Calculated properties

LAK on r²SCAN geometries predicts that an In atom (bonded to 5 O; 3.42 Å from the defect) at an O vacancy holding two H (charge +2; as one H on metal and a hydroxyl; the missing O was bonded to 1 In, 1 Ga and 2 Zn; nearest metals Ga at 1.8 Å, In at 2.1 Å, Zn at 2.4 Å, Zn at 2.5 Å and In at 3.5 Å) in a-InGaZnO4 (cooling rate 270 K/ps) (remark: such values missed their lab check, which had only other elements; a learned potential made the glass) has a quadrupole coupling C_Q of ¹¹⁵In of -97 MHz.